formula, space group, case, functional, remark, result
GeSb2Te4, R-3m, "(10-11) surface, 7.3 Å film", r²SCAN, -, density of states within about 0.2 eV of the Fermi level 0.465 states/eV per atom
In3BiTe4, "I4/mmm, tetragonal", "neutral Bi-on-In antisite (site 2 of 2), 32-atom supercell", PBEsol, -, density of states within about 0.4 eV of the Fermi level 0.457 states/eV per atom
K2MnGeF6, "R-3, rhombohedral", -, PBEsol+U, -, computed band gap 2.8 eV
ordered LaPd2As1.5P0.5, "P-4m2, tetragonal", "substitutional Ag impurity at the Pd site (site 1 of 3), 1 out of 16", r²SCAN+SOC, -, density of states within about 0.4 eV of the Fermi level 0.349 states/eV per atom
ThCr2Si2-type BaRu2As2(101) slab, "I4/mmm, tetragonal", 7.8 Å thick film, r²SCAN, -, work function 4.2 eV
La2AuCu2, "P4/mbm, tetragonal", "neutral Cu vacancy, 30 atoms per supercell, pure elements as reference", PBEsol, -, formation energy 0.2 eV
HfPtSi2, Pmn21, "(010) surface, 11.4 Å film", LDA, doubtful, density of states within about 0.2 eV of the Fermi level 0.341 states/eV per atom
La6IrTe2, "P31m, trigonal", "substitutional Cl impurity at the Te site, 1 out of 6", optPBE-vdW, -, density of states within about 0.4 eV of the Fermi level 1.084 states/eV per atom
Ta4SiSe8(001) slab, "F-43m, cubic", 10.3 Å thick film, LDA, doubtful: it includes the strain energy of another functional's geometry, surface energy 0.5 J/m²
LaNiRuGe2(100) slab, "I-4m2, tetragonal", 6.1 Å thick film, r²SCAN, -, surface energy 1.6 J/m²
CaLaSe2, "I41/amd, tetragonal", "neutral La-on-Ca antisite, 32-atom supercell", LDA, -, density of states within about 0.4 eV of the Fermi level 0.351 states/eV per atom
HfPtGe, "Pnma, orthorhombic", -, r²SCAN, -, formation energy -1.0 eV per atom
CdHg2STe2, Imm2, "(100) surface, 11.2 Å film", rSCAN, -, electron affinity 4.6 eV
SrMgPdZn, R3m, "Ca substituting for Sr, 1 in 13", rev-vdW-DF2, -, density of states within about 0.4 eV of the Fermi level 0.491 states/eV per atom
ordered Ba0.5Sr0.5Al2O4, "Imm2, orthorhombic", "neutral O vacancy (site 1 of 3), 28-atom supercell", PBEsol, -, mean outward shift of the defect site's first shell of neighbours -0.129 Å; largest shift of a host atom 0.225 Å
In6TeS3Se2, "Cm, monoclinic", "nanosheet, 2-layer slab", r²SCAN+D3(BJ), -, mean distance to the nearest neighbour 2.583 Å; height between the outermost atoms 14.13 Å; mean spacing of the layers 8.475 Å
LuAgTe2(100) slab, "P-421m, tetragonal", 3.4 Å thick film, HSE06, -, ionization potential 5.6 eV
ordered RbLiS0.5Te0.5, "P4mm, tetragonal", -, PBEsol, -, shear modulus (Hill average) 13.69 GPa; Young's modulus (Hill average) 34.26 GPa; elastic constant C11 44.45 GPa; elastic constant C12 9.75 GPa; elastic constant C13 15.56 GPa; elastic constant C33 35.67 GPa
AgBC4N4, P-43m, -, LDA, -, mean electron effective mass 2.93 electron masses
CuO, "Fm-3m, cubic", -, PBEsol, -, bulk modulus 206 GPa
Au8In3, "C2/m, monoclinic", "substitutional Cd impurity at the In site (next to 11 Au and 1 In), 1 out of 9", HSE06, doubtful: it includes the strain energy of another functional's geometry, substitution energy -0.1 eV
HfGeO4, I41/amd, -, PBEsol, -, mean electron effective mass 0.45 electron masses
Fe6Ga2Al(100) slab, "C2/m, monoclinic", 5.9 Å thick film, PBEsol, -, surface energy 2.2 J/m²
Ta3W2C5, Immm, "(010) surface, 6.6 Å film", HSE06, doubtful: it includes the strain energy of another functional's geometry, surface energy 1.5 J/m²
Na2AuSb, "Cmcm, orthorhombic", "substitutional As impurity at the Sb site, 1 out of 8", HSE06, -, computed widest gap near the Fermi level 0.665 eV; computed gap between filled and empty levels 0.665 eV
MgCd2HgS4, Pm, "neutral H interstitial, 32-atom cell", HSE06, -, computed widest gap near the Fermi level 1.882 eV; computed gap between filled and empty levels 0.000 eV
Fe4AlSi3, "P4/mmm, tetragonal", "substitutional In impurity at the Al site, 1 out of 4", HSE06, doubtful: it includes the strain energy of another functional's geometry, substitution energy 3.5 eV
Ir2Ni(001) slab, "I4/mmm, tetragonal", 21.6 Å thick film, vdW-DF3-opt1, -, work function 5.9 eV
Cs2CuAuI6(100) slab, "I4/mmm, tetragonal", 16.1 Å thick film, r²SCAN+D4, -, electron affinity 4.9 eV
Sb2Se2Te, "R3m, rhombohedral", "substitutional Zr impurity at the Sb site (next to 6 Se), 1 out of 14", optB88-vdW, -, substitution energy -2.7 eV
NiCO5, "P1, triclinic", -, LDA+U, "doubtful: a missing or small moment may come from starting with too little spin, or none", computed widest gap near the Fermi level 0.432 eV; computed gap between filled and empty levels 0.432 eV
ordered Mg0.75Cd0.25Se, "P-43m, cubic", "neutral Cd vacancy, 32-atom supercell", r²SCAN, -, net spin moment of the cell 2 μB; largest spin moment on one atom 0.283 μB